compound	case	method	remark	result
low-density a-InGaZnO$_4$ (ρ = 4.75 g/cm³)	O atom (bonded to 1 Ga and 2 Zn; 3.27 Å from the defect) at an O vacancy holding two H (charge +2; as one H on metal and a hydroxyl; the missing O was bonded to 1 In, 1 Ga and 1 Zn; nearest metals Ga at 1.8 Å, In at 2.1 Å, Zn at 2.6 Å, Ga at 3.1 Å and Zn at 3.8 Å)	r²SCAN	such values missed their lab check; a learned potential made the glass	¹⁷O C_Q 4.92 MHz; η$_Q$ 0.16
amorphous 2:2:1 indium-gallium-zinc oxide	O atom (bonded to 2 In and 2 Ga; 3.56 Å from the defect) at interstitial H (charge +1; as a hydroxyl; nearest metals Ga at 2.4 Å, Zn at 2.5 Å, Ga at 2.5 Å, Ga at 2.8 Å and In at 2.9 Å)	LAK on r2SCAN geometries	such values missed their lab check; a learned potential made the glass; includes a lasting rearrangement of the glass	¹⁷O C_Q -2.04 MHz
amorphous 4:2:3 indium-gallium-zinc oxide	O atom (bonded to 2 In and 2 Zn; 3.38 Å from the defect) at interstitial H (charge -1; as H on metal; nearest metals Zn at 1.6 Å, In at 2.1 Å, In at 2.9 Å, In at 3.0 Å and In at 3.1 Å)	LAK on r2SCAN geometries	such values missed their lab check; a learned potential made the glass; usually not the lowest form at this charge	¹⁷O C_Q -1.64 MHz
a-InGaO (In:Ga = 3:1)	O atom (bonded to 3 In and 1 Ga; 2.40 Å from the defect) at interstitial H (charge +1; as a hydroxyl; nearest metals Ga at 2.4 Å, In at 2.5 Å, Ga at 2.5 Å, In at 2.6 Å and In at 3.3 Å)	r²SCAN	such values missed their lab check; a learned potential made the glass	¹⁷O C_Q -0.85 MHz; η$_Q$ 0.50
amorphous In-Ga-Zn oxide (In:Ga:Zn = 4:1:1)	O atom (bonded to 4 In at 2.07 to 2.32 Å), defect-free, quenched sample 3	r2SCAN with semicore states	such values missed their lab check; a learned potential made the glass	¹⁷O C_Q -2.67 MHz
amorphous In-Ga-Zn oxide (In:Ga:Zn = 3:1:2)	O atom (bonded to 3 In and 1 Zn; 2.76 Å from the defect) at interstitial H (charge -1; as H on metal; nearest metals In at 1.8 Å, In at 2.1 Å, Zn at 2.6 Å, Ga at 3.1 Å and In at 3.2 Å)	HSE06 on r2SCAN geometries	such values missed their lab check; a learned potential made the glass; usually not the lowest form at this charge; the sign means little, as η is near 1	¹⁷O C_Q -1.58 MHz
amorphous 10:1:1 indium-gallium-zinc oxide	O atom (bonded to 3 In; 3.02 Å from the defect) at an O vacancy holding one H (charge +1; as H on metal; the missing O was bonded to 2 In and 1 Ga; nearest metals Ga at 2.0 Å, In at 2.4 Å, In at 2.7 Å, In at 3.1 Å and In at 3.3 Å)	LAK on r2SCAN geometries	such values missed their lab check; a learned potential made the glass	¹⁷O C_Q 6.06 MHz
amorphous 2:1:1 indium-gallium-zinc oxide	O atom (bonded to 3 In and 1 Ga; 2.92 Å from the defect) at an O vacancy holding one H (charge -1; as H on metal; the missing O was bonded to 2 In and 1 Ga; nearest metals Ga at 1.5 Å, In at 1.7 Å, In at 2.3 Å, Ga at 3.8 Å and In at 3.9 Å)	LAK on r2SCAN geometries	such values missed their lab check; a learned potential made the glass; metals trap two of the electrons, and in HSE06 such forms are almost never as stable as charge +1	¹⁷O C_Q 1.44 MHz
amorphous In-Ga-Zn oxide (In:Ga:Zn = 1:3:2)	O atom (bonded to 2 Ga and 1 Zn; 2.84 Å from the defect) at an O vacancy holding one H (charge -1; as H on metal; the missing O was bonded to 3 Ga; nearest metals Ga at 1.6 Å, Ga at 1.8 Å, Ga at 2.1 Å, Ga at 3.4 Å and Ga at 3.6 Å)	LAK on r2SCAN geometries	such values missed their lab check; a learned potential made the glass; metals trap two of the electrons, and in HSE06 such forms are almost never as stable as charge +1	¹⁷O C_Q 4.48 MHz
amorphous 1:1:2 indium-gallium-zinc oxide	O atom (bonded to 1 In and 3 Zn; 3.31 Å from the defect) at an O vacancy holding one H (charge -1; as H on metal; the missing O was bonded to 1 In, 1 Ga and 2 Zn; nearest metals Zn at 2.1 Å, In at 2.3 Å, Zn at 2.3 Å, Ga at 2.5 Å and Ga at 3.4 Å)	HSE06 on r2SCAN geometries	such values missed their lab check; a learned potential made the glass; metals trap two of the electrons, and in HSE06 such forms are almost never as stable as charge +1; includes a lasting rearrangement of the glass	¹⁷O C_Q 3.43 MHz
a-InGaO (In:Ga = 1:2)	O atom (bonded to 1 In and 2 Ga; 3.27 Å from the defect) at an O vacancy (charge 0; the missing O was bonded to 4 In; nearest metals In at 1.9 Å, In at 2.1 Å, In at 2.2 Å, Ga at 3.3 Å and In at 3.6 Å)	r²SCAN	such values missed their lab check; a learned potential made the glass	¹⁷O C_Q 5.14 MHz; η$_Q$ 0.71
amorphous 1:4:1 indium-gallium-zinc oxide	O atom (bonded to 1 In and 2 Ga; 2.68 Å from the defect) at interstitial H (charge +1; as a hydroxyl; nearest metals In at 2.4 Å, Ga at 2.5 Å, Ga at 2.6 Å, Ga at 2.8 Å and Ga at 3.0 Å)	r²SCAN	such values missed their lab check; a learned potential made the glass	¹⁷O C_Q 5.78 MHz; η$_Q$ 0.29
amorphous 1:2:1 indium-gallium-zinc oxide	O atom (bonded to 1 In and 2 Ga; 3.35 Å from the defect) at an O vacancy (charge +2; the missing O was bonded to 3 Ga; nearest metals Ga at 2.5 Å, Ga at 2.7 Å, Ga at 3.3 Å, Zn at 3.3 Å and Zn at 3.4 Å)	r²SCAN	such values missed their lab check; a learned potential made the glass; includes a lasting rearrangement of the glass	¹⁷O C_Q 4.56 MHz; η$_Q$ 0.23
a-GaZnO (Ga:Zn = 1:2)	O atom (bonded to 2 Ga and 2 Zn at 1.83 to 2.13 Å), defect-free, quenched sample 1	LAK on r2SCAN geometries	such values missed their lab check; a learned potential made the glass	¹⁷O C_Q -2.48 MHz
a-InZnO (In:Zn = 1:2)	O atom (bonded to 4 Zn at 1.91 to 2.20 Å), defect-free, quenched sample 1	HSE06 on r2SCAN geometries	such values missed their lab check; a learned potential made the glass	¹⁷O C_Q 2.69 MHz
a-GaZnO (Ga:Zn = 1:5)	O atom (bonded to 4 Zn at 1.95 to 2.02 Å) (the lower in coupling of 2 such), defect-free, quenched sample 1	r²SCAN	such values missed their lab check; a learned potential made the glass	¹⁷O C_Q 0.87 MHz; η$_Q$ 0.80
amorphous 2:3:1 indium-gallium-zinc oxide	O atom (bonded to 1 In and 2 Ga at 1.83 to 2.24 Å), defect-free, quenched sample 2	r2SCAN with semicore states	such values missed their lab check; a learned potential made the glass	¹⁷O C_Q 5.78 MHz
amorphous 5:1:3 indium-gallium-zinc oxide	O atom (bonded to 4 In at 2.12 to 2.17 Å), defect-free, quenched sample 4	LAK on r2SCAN geometries	such values missed their lab check; a learned potential made the glass	¹⁷O C_Q -1.28 MHz
a-InZnO (In:Zn = 1:5)	O atom (bonded to 2 In and 2 Zn; 2.88 Å from the defect) at an O vacancy holding one H (charge -1; as H on metal; the missing O was bonded to 3 In; nearest metals In at 2.1 Å, In at 2.1 Å, In at 2.3 Å, In at 3.5 Å and Zn at 3.5 Å)	r²SCAN	such values missed their lab check; a learned potential made the glass; it may ionize in a larger cell; metals trap two of the electrons, and in HSE06 such forms are almost never as stable as charge +1	¹⁷O C_Q -2.81 MHz; η$_Q$ 0.04
a-InZnO (In:Zn = 1:1)	O atom (bonded to 2 In and 2 Zn; 3.89 Å from the defect) at interstitial H (charge +1; as a hydroxyl; nearest metals Zn at 2.5 Å, Zn at 2.6 Å, Zn at 2.6 Å, Zn at 2.7 Å and Zn at 2.7 Å)	r²SCAN	such values missed their lab check; a learned potential made the glass; the structure isn't a minimum in HSE06; includes a lasting rearrangement of the glass	¹⁷O C_Q 1.74 MHz; η$_Q$ 0.58
amorphous 3:2:1 indium-gallium-zinc oxide	O atom (bonded to 3 In and 1 Zn; 3.87 Å from the defect) at interstitial H (charge +1; as a hydroxyl; nearest metals In at 2.6 Å, Ga at 2.6 Å, In at 2.8 Å, In at 3.1 Å and In at 3.1 Å)	HSE06 on r2SCAN geometries	such values missed their lab check; a learned potential made the glass; includes a lasting rearrangement of the glass	¹⁷O C_Q 1.96 MHz
amorphous 3:1:1 indium-gallium-zinc oxide	O atom (bonded to 3 Ga at 1.87 to 1.90 Å), defect-free, quenched sample 3	r²SCAN	such values missed their lab check; a learned potential made the glass	¹⁷O C_Q 6.29 MHz; η$_Q$ 0.05
amorphous 1:1:4 indium-gallium-zinc oxide	O atom (bonded to 2 Ga and 2 Zn; to 2 Ga and 1 Zn without the defect; 3.94 Å from the defect) at interstitial H (charge -1; as H on metal; nearest metals Zn at 1.6 Å, Zn at 1.9 Å, Zn at 2.6 Å, Zn at 2.8 Å and Zn at 2.9 Å)	HSE06 on r2SCAN geometries	such values missed their lab check; a learned potential made the glass; usually not the lowest form at this charge; includes a lasting rearrangement of the glass	¹⁷O C_Q 4.86 MHz
a-InGaO (In:Ga = 1:1)	O atom (bonded to 2 In and 1 Ga at 1.84 to 2.20 Å), defect-free, quenched sample 3	r2SCAN with semicore states	such values missed their lab check; a learned potential made the glass	¹⁷O C_Q 4.88 MHz
a-InZnO (In:Zn = 1:3)	O atom (bonded to 2 In and 2 Zn; 2.88 Å from the defect) at an O vacancy holding one H (charge +1; as H on metal; the missing O was bonded to 2 In and 2 Zn; nearest metals Zn at 1.8 Å, In at 2.2 Å, In at 2.4 Å, Zn at 2.6 Å and Zn at 3.0 Å)	HSE06 on r2SCAN geometries	such values missed their lab check; a learned potential made the glass	¹⁷O C_Q 2.51 MHz